DFT results

formula  space group  method  atomic volume [Å^3/atom]
KTeO2F  Cm  r2SCAN  19